Task: estimate the r²SCAN result for a missing C atom near the SiO<sub>2</sub>/4H-SiC(1-100) interface (in 4H-SiC at 0.2 Å from interface 2, a (1O, 3Si)-coordinated site) (remark: one site in one model; one charge is only metastable; the defect moves or rebonds away from this site; includes a wider rearrangement of the stack; the same calculation in HSE06 missed its lab check).
Answer: E<sub>t</sub> − E<sub>v</sub> (+2/+1), 4H-SiC -0.16 eV, E<sub>t</sub> − E<sub>v</sub> (+2/0), 4H-SiC -0.16 eV, E<sub>t</sub> − E<sub>v</sub> (+1/0), 4H-SiC -0.17 eV, E<sub>t</sub> − E<sub>v</sub> (0/-1), 4H-SiC 3.53 eV, E<sub>t</sub> − E<sub>v</sub> (0/-2), 4H-SiC 3.36 eV and E<sub>t</sub> − E<sub>v</sub> (-1/-2), 4H-SiC 3.19 eV